Calculated properties

When ordered BaRh2GeAs0.5P0.5 (space group Amm2, #38) is calculated with DFT (LDA) (remark: doubtful: it includes the strain energy of another functional's geometry), the energy of formation is -0.8 eV per atom. When NaLiHgSiSe4 (space group I-4, #82) is calculated with DFT-HSE06, the energy of formation is -0.8 eV per atom. When ordered Ga0.25Al0.75As0.25P0.5Sb0.25 (space group Cm, #8) is calculated with DFT-PBEsol, the energy of formation is -0.3 eV per atom. When In3Al2N3P2 (space group Cm, #8) is calculated with PET-OMAD-S (machine-learned potential), the energy of formation is -0.4 eV per atom. When YMnAl2 (space group Cmcm, #63) is calculated with DFT-PBEsol, the energy of formation is -0.3 eV per atom. When Li2Bi2O2SSe (space group P4mm, #99) is calculated with BEEF-vdW, the energy of formation is -1.2 eV per atom. We ran DFT (LDA) on Na3N (space group Pm-3m) and found that its energy of formation is 0.1 eV per atom. We ran DFT-PBEsol on NaKSe (space group P4/nmm, #129) and found that its energy of formation is -0.9 eV per atom. We ran PET-OMAD-S (machine-learned potential) on CaRh3InGe (space group P-6m2) and found that its energy of formation is -0.5 eV per atom. We ran DFT-PBEsol on sinoite (disilicon dinitride oxide) and found that its energy of formation is -1.8 eV per atom. Measurements on it find a formation enthalpy of -887.5 kJ/mol (sinoite, 298.15 K). We ran DFT-PBEsol on CsCaLaCl6 (space group P312, #149) and found that its energy of formation is -2.4 eV per atom. We ran PET-OMAD-S (machine-learned potential) on ordered Nb2.5Ta0.5Sn (space group P-4m2, #115) and found that its energy of formation is -0.2 eV per atom. When Hf3SnSe8 (space group P2, #3) is calculated with PBEsol+D3(BJ)-ATM, the energy of formation is -0.9 eV per atom. We ran DFT-HSE06 on Y3PtAl3Sn2 (space group P-62m) and found that its energy of formation is -0.9 eV per atom. When BeZn3S2Se2 (space group R3m, #160) is calculated with DFT-r2SCAN, the energy of formation is -0.9 eV per atom. We ran DFT-r2SCAN on NbIrGa (space group P-62m) and found that its energy of formation is -0.6 eV per atom. We ran WC on Sc3HfSn2N2 (space group P3m1, #156) (remark: doubtful: it includes the strain energy of another functional's geometry) and found that its energy of formation is -1.4 eV per atom. When Fr2LiTl3Cl6 (space group Amm2, #38) is calculated with PET-MAD-S 1.6 (machine-learned potential), the energy of formation is -1.6 eV per atom. When MoSbBi (space group I4/mmm, #139) is calculated with rVV10, the energy of formation is 0.1 eV per atom. We ran DFT-PBEsol on TaAuZn2 (space group Fm-3m) and found that its energy of formation is 0.1 eV per atom. We ran SOGGA on ordered Ta2Ga0.5Al0.5C (space group P-6m2, #187) and found that its energy of formation is -0.6 eV per atom. We ran r2SCAN+D3(BJ) on LiS8 (space group C2/m, #12) and found that its energy of formation is -0.2 eV per atom. We ran DFT (LDA) on ordered Mg0.5Cd0.5Ga2O4 (space group F-43m, #216) (remark: doubtful: it includes the strain energy of another functional's geometry) and found that its energy of formation is -2.1 eV per atom. When Ti3AlC2N2 (space group P3m1, #156) is calculated with DFT-HSE06 (remark: doubtful: it includes the strain energy of another functional's geometry), the energy of formation is -1.1 eV per atom. We ran DFT-HSE06 on CaZn2SiGe (space group Cmcm) and found that its energy of formation is -0.3 eV per atom. We ran DFT-PBEsol on VIrO4 (space group Cmmm) and found that its energy of formation is -1.6 eV per atom. We ran GAM on Hf3NbN4 (space group Pmm2) (remark: doubtful: it includes the strain energy of another functional's geometry) and found that its energy of formation is -0.6 eV per atom. We ran MACE-MPA-0+D3(BJ) (machine-learned potential) on Cd2GeO4 (space group C2/m) and found that its energy of formation is -1.4 eV per atom. When A15 Nb3Au is calculated with DFT-HSE06 (remark: doubtful: it includes the strain energy of another functional's geometry), the energy of formation is -0.1 eV per atom. We ran DFT-r2SCAN on HfTiNiSi3 (space group Amm2) and found that its energy of formation is -0.5 eV per atom. When CsClI6 (space group R-3m, #166) is calculated with PBEsol+D3(BJ) (remark: doubtful: it includes the strain energy of another functional's geometry), the energy of formation is -0.9 eV per atom. We ran MS2 on Y3LiNiCuAl3 (space group P-6, #174) (remark: doubtful: it includes the strain energy of another functional's geometry) and found that its energy of formation is -0.4 eV per atom.